Simulation summary

Formula & Space group & Case & Theory & Result & experiment \\
\hline
LaBO₃ (lanthanum orthoborate) & Pnma, #62 & - & phonons at Γ and the response to a field (r2SCAN) & static dielectric constant ε_s (AMSET input) 14.1; effective polar phonon frequency in energy units 52 meV & - \\
B2 ruthenium monoaluminide(100) & - & - & DFT-r2SCAN & surface formation energy 2.8 J/m^2 & - \\
MgAg₂GeTe₄ & I4̄2m, #121 & - & r2SCAN+rVV10 & volume per atom 31 A^3/atom & - \\
Ni₄CuSe₈ & F4̄3m, #216 & - & DFT-r2SCAN & elastic shear modulus 25 GPa; Young's modulus of elasticity 66 GPa & - \\
Ga5As3Te3 & Pc & (010) surface & r2SCAN+rVV10 & surface formation energy 0.5 J/m^2 & - \\
elpasolite NaCs₂SbCl₆(111) & - & - & r2SCAN+rVV10 & surface formation energy 0.3 J/m^2 & - \\
V₃Bi₂Ba₃O₁₄ & P1̄, #2 & - & DFT-r2SCAN & bulk modulus K 39 GPa & - \\
TaVO5 & Pnma & - & DFT-r2SCAN & crystallographic density D_x 4.50 g cm⁻³; ΔE vs. competing phases -39 meV atom⁻¹; cohesive energy 6.67 eV atom⁻¹ & - \\
rhombohedral BiAlO3 & R3c & - & Boltzmann equation in r2SCAN & fraction of the phonon thermal conductivity carried by interband tunneling at 300 K (r2SCAN BTE) 12.38 %; anisotropy factor κ_lat(max)/κ_lat(min) at T = 300 K from the BTE with the r2SCAN meta-GGA 1.05; lattice contribution to the thermal conductivity along the least conducting axis at 300 K, calculated by solving the BTE with the r²SCAN functional 4.59 W/mK; r2SCAN BTE mode-averaged phonon linewidth normalized by frequency at 300 K 3.69 %; average κ_L (r2SCAN, 300 K) 4.66 W/mK & - \\
Pb2VO2(SeO3)2Cl & P21 & - & r2SCAN+rVV10 & elastic shear modulus 27 GPa; Young's modulus of elasticity 70 GPa & - \\
Ir₂GdSi₂(112) & P4/nmm, #129 & - & r2SCAN+rVV10 & surface formation energy 2.0 J/m^2 & - \\
Ta₂InBiO₈ & P2/c, #13 & - & r2SCAN+rVV10 & magnetic moment 0.0 μB per atom & - \\
RbNbO₃ (rubidium niobate) & P4mm, #99 & - & DFT-r2SCAN & magnetic moment 0.0 μB per atom & - \\
half-Heusler CoVGe & - & - & r2SCAN, of the electrons alone, at long wavelengths & optical anisotropy Δn 0.000; index of refraction 4.994 & - \\
BaSi (barium monosilicide) & Cmcm, #63 & - & optB86b-vdW & crystallographic density D_x 4.49 g cm⁻³; ΔE vs. competing phases -26 meV atom⁻¹; DOS at the Fermi level 0.32 per eV per atom & density 4.433 g/cm³ (X-ray) \\
perovskite yttrium orthoscandate & - & - & r2SCAN, averaged at 300 K, over all directions & average effective mass of holes 1.44 m₀ & - \\
Cr₂GeO₆ & P4₂/mnm, #136 & - & r2SCAN+U & largest atom-resolved magnetic moment 1.87 μ_B; μ_0M_s 0.55 T; absolute DOS spin polarization at E_F 100 %; FM stabilisation energy against the most favourable competing order 33 meV per magnetic atom & - \\
Y3Au3Sb4 & I-43d & - & r2SCAN+rVV10 & crystallographic density D_x 9.31 g cm⁻³; ΔE vs. competing phases -52 meV atom⁻¹; cohesive energy 4.50 eV atom⁻¹ & density 9.35 g/cm³ (directly measured density) \\
AlFeSi & Cmce, #64 & double counting: fixed, bands: r2scan, kelvin: 600 & r2SCAN+DMFT at 600 K with a fixed double counting, paramagnetic, with an assumed rate for phonons & DMFT resistivity at 600 K 190 μΩ cm & - \\
XeF₂N₂O₄ & P1̄, #2 & - & DFT-HSE06 & computed band gap E_g 3.9 eV & - \\
CsGdS4 & P4/nbm & - & DFT-r2SCAN & elastic shear modulus 23 GPa; Young's modulus of elasticity 59 GPa & - \\
Cd2AsI & Pna21 & - & DFT-r2SCAN & volume per atom 34 A^3/atom & - \\
Cu₃K₂Ge₅O₁₄ & P1̄, #2 & - & r2SCAN+U with independent particles and r2SCAN+U's gap, at long wavelengths & IPA birefringence Δn(0) in the static limit 0.121; static refractive index in the independent-particle approximation 1.85 & - \\
BeMo & Pm3̄m, #221 & - & r2SCAN, from the Fermi surface & mean plasma energy ħω_p 7.80 eV & - \\